Simulation summary

- hydroxylated α-cristobalite SiO2(101) (single silanols, 4.9 OH/nm²), band of the torsion of OH bonded to Hf (one mode per cell) at the reacting site after the step O-HfI3* + H2O → O-HfI2(OH)* + HI (earlier: HfI4 binds at O-H and loses I as HI), 1.6 nm² cell: r2SCAN+rVV10 (remark: not checked against measurements; the product may have lower forms; less sure, as it couples to atoms that were held) IR intensity per cell with the field normal to the surface 5.4 km/mol
- *CH3CH(CH3)OH → *CH3CH(CH3)O + *H on Rh(111) predosed with fluorine to 9.9 atoms nm⁻², 1.01 nm² cell: RPBE//rev-vdW-DF2 activation energy from the adsorbed reactant 1.66 eV, change in apparent activation energy relative to the clean surface, both measured from the gas phase 0.40 eV
- amorphous multicomponent oxide with In, Ga and Zn cations in a mole ratio of 1:3:6, O atom (bonded to 1 In, 1 Ga and 1 Zn at 1.82 to 2.08 Å), defect-free, quenched sample 7: r²SCAN (remark: such values missed their lab check; a learned potential made the glass) electric quadrupole coupling constant C_Q of the O-17 nucleus 5.01 MHz, quadrupolar asymmetry 0.14
- monoclinic ZrO2 [No. 14], complex of a substitutional F impurity at the O site and a substitutional N impurity at the O site, charge +1, spin 1/2, on the O site with 3 Zr at a mean 2.09 Å and the O site with 3 Zr at a mean 2.09 Å, about C1 symmetry, nucleus: Zr with 5 O at 2.04 to 2.23 Å, 1 F at 2.20 Å and 1 N at 2.20 Å, 2.2 Å from the atom with the most spin: r2SCAN on HSE06 geometries (remark: this charge is never the stable one; the isotropic part lacks core polarization; in a test radical the isotropic part was over 25% off the all-electron value) axial hyperfine parameter b of ⁹¹Zr (defined by A∥ = a + 2b) 0.56 MHz
- (0001)-oriented hexagonal La2O3 with a hydroxylated surface carrying 10.0 OH sites per nm², surface O atom (bonded to 4 La; 3.4 Å below the adsorbate-free surface's top heavy atom) beside reacted ClF3 (split into ClF2 (on La) and F (on La)), coverage 0.83 per nm²: r2SCAN ΔSCF on r2SCAN+rVV10 geometries (remark: its lab check passed, but had no case like this; one of several forms of this termination; the surface is metastable, as it has a lower form; other products may be lower; a little less sure, as it converged slowly) E_B(O 1s) (adsorbate-free surface E_vac = 0, calibrated to one experimental line) 531.80 eV
- amorphous oxide of Ga and Zn in the atomic ratio 5:1, O atom (bonded to 3 Ga; 3.15 Å from the defect) at interstitial H (charge -1; as H on metal; nearest metals Ga at 1.6 Å, Ga at 2.6 Å, Ga at 2.7 Å, Ga at 2.8 Å and Zn at 2.9 Å): r²SCAN (remark: not checked against measurements; a learned potential made the glass; usually not the lowest form at this charge; without the cell's charged background, about 0.2 eV higher per unit of positive charge; with the core hole its sign may differ) O 1s binding energy shift without final-state effects, relative to the O average in the defect-free film 0.30 eV, initial-state O 1s core-level shift (CLS) from the same atom's binding energy in the pristine structure 0.05 eV
- 4H-SiC, complex of a substitutional Cl impurity at the C site and a substitutional vanadium impurity at the Si site, on the quasi-cubic site of C and the quasi-cubic site of Si, net spin 2 μB at charge +2 and 3 μB at charge +1: HISS (remark: the spin is unsure; such values missed their lab check) E(q = +2, R_eq of q = +1) − E(q = +2, R_eq of q = +2) 0.77 eV, Huang–Rhys factor S for relaxation in charge state +2 from the geometry of charge state +1 15, accepting-mode phonon energy ħΩ for charge state +2, along the +2/+1 configuration coordinate 49 meV, E(q = +1, R_eq of q = +2) − E(q = +1, R_eq of q = +1) 0.43 eV, Huang–Rhys factor S for relaxation in charge state +1 from the geometry of charge state +2 8.2, accepting-mode phonon energy ħΩ for charge state +1, along the +2/+1 configuration coordinate 45 meV
- the aqueous cleavage of the Si-O bond of SiF3-OSi(OH)3 (a cluster model of SiO2) by H3PO4, 4 further explicit waters, etchant at 1 mol/L, associative path: LC-ωPBE-D3(BJ)/SMD//B3LYP-D4 (remark: this method missed its lab check; the vibrations don't confirm a saddle) Gibbs free energy barrier at 25 °C (largest rise from the reactants or any preceding minimum) 38.7 kJ/mol, log10 k (Eyring, per bond, k in s⁻¹, 25 °C, 1 M etchant) 6.0
- BAs [No. 216], under a constant hydrostatic tension of 2 GPa, in tension along [111], other stresses relaxed, stress and strain counted from the hydrostatic state: GGA-PBEsol true stress at 1% tensile strain 3.14 GPa, true stress at 2.5% tensile strain 7.54 GPa, true stress at 5% tensile strain 14.1 GPa, true stress at 7.5% tensile strain 19.4 GPa, true stress at 10% tensile strain 23.5 GPa, true stress at 12.5% tensile strain 26.1 GPa
- hydroxylated wurtzite ZnO(0001), with 5.6 bridging OH per nm², surface Zn atom (bonded to 4 O; 1.2 Å below the adsorbate-free surface's top heavy atom; one of 2 alike) beside intact adsorbed ClF3, coverage 0.92 per nm²: PBEsol ΔSCF on r2SCAN+rVV10 geometries (remark: its lab check passed, but had no case like this; the slab has an unscreened polarization field; partly dissociated, with a bond stretched by over 18%; the slab's own field lowers the top's lines by roughly 0.2 eV against the substrate's; its calibration, in a metal, may not carry over; at best metastable, as a reacted form is lower; a bond of the surface opens) E_B(Zn 2p3/2) (adsorbate-free surface E_vac = 0, calibrated to one experimental line) 1024.62 eV
- Bi3SbTe6 [No. 166], Ru interstitial defect, an ordered alloy: HSE d_min(Ru–Te), q = +2 2.74 Å, d_min(Ru–Te), q = +1 2.76 Å, d_min(Ru–Sb), q = 0 2.72 Å
- the reaction Al(iPr-amd)I2* → AlI2* + iPr-amd* on Al-terminated Ni2Al3(10-11), iPr-amd: N,N'-diisopropylacetamidinate: rev-vdW-DF2 (remark: this method puts whole depositions too far uphill) ΔE_r (each adsorbed species calculated separately) -0.36 eV
- layered hexagonal (held flat) GaN with Ca on 16.7% of the cation sites and Zr on 16.7% of the cation sites, clamped to the wurtzite phase's (0001) plane at +2% biaxial strain, one quasi-random Ga32Ca8Zr8N48 cell: r²SCAN (remark: not checked against measurements) unit-cell dimension a 3.430 Å, cell parameter c 4.880 Å
- amorphous In-Ga oxide (In:Ga = 3:1), In atom (bonded to 6 O; 3.90 Å from the defect) at interstitial H (charge +1; as a hydroxyl; nearest metals In at 2.7 Å, In at 2.7 Å, In at 2.8 Å, Ga at 3.1 Å and In at 3.5 Å): r²SCAN (remark: such values missed their lab check, which had only other elements; a learned potential made the glass) ¹¹⁵In NQCC (C_Q) -211 MHz, quadrupolar asymmetry 0.50
- the reactant complex of the gas-phase protolysis Rh(hfac)(CO)2 + (CH3)3CNH2 → Rh((CH3)3CNH)(CO)2 + Hhfac, singlet; Hhfac: hexafluoroacetylacetone (enol), hfac: hexafluoroacetylacetonate: ωB97X-D3(BJ) H-O bond distance (bond that forms during the reaction) 2.04 Å, Mayer bond order of the H–O bond formed in the reaction 0.06
- β-Si3N4(0001) with 6.0 F and 6.0 NH per nm², recoil ejection of H from the surface, kick 50° from the outward normal at a random open azimuth to the H atom, which has 1 H-N bond to the surface and lies 0.45 Å below the highest atom, 1.50 nm² cell at 0 K, one trajectory after a recoil of 7.674 eV: r2SCAN molecular dynamics H restoring force (t = 2.5 fs) 4.99 eV/Å, H restoring force (t = 14.07 fs) -0.27 eV/Å, H restoring force (t = 23.62 fs) -0.20 eV/Å, H restoring force (t = 29.57 fs) -0.38 eV/Å, H restoring force (t = 34.5 fs) -0.05 eV/Å, H restoring force (t = 39.26 fs) 0.03 eV/Å